DFT results

DD-PBE0 on HSE06 geometries gives the Si–Y complex (SiAl–YAl) in wurtzite AlN (P6_3mc) (charge 0, spin 1/2, about C1 symmetry, nucleus: Al with 4 N at 1.88 to 1.90 Å, 3.12 Å from the atom with the most spin) (remark: the isotropic part lacks core polarization) a ²⁷Al isotropic hyperfine coupling constant of 55.2 MHz and an axial part b of the aluminum-27 hyperfine interaction (A∥ = A_iso + 2b) of 2.60 MHz. r2SCAN on HSE06 geometries gives Cl on O's site next to Y on Al's site in α-Al2O3 (R-3c) (charge +2, spin 1/2, about C1 symmetry, nucleus: Al with 6 O at 1.84 to 1.98 Å, 1.87 Å from the atom with the most spin) (remark: the isotropic part lacks core polarization) a ²⁷Al isotropic hyperfine coupling constant of -15.5 MHz and an axial part b of the aluminum-27 hyperfine interaction (A∥ = A_iso + 2b) of 0.66 MHz.